According to r2SCAN, trigonal CaPdF6 [P-31c, No. 163] has an isochoric specific heat at 298 K of 0.628 J/(g K). At the r2SCAN level, orthorhombic CaZrS3 [Pnma, No. 62] shows an isochoric specific heat at 298 K of 0.499 J/(g K). At the r2SCAN level, tetragonal Ga2SiS [I-42d, No. 122] shows an isochoric specific heat at 298 K of 0.445 J/(g K). At the r²SCAN+U level, orthorhombic BaCrF5 [P212121, No. 19] shows an isochoric specific heat at 298 K of 0.516 J/(g K).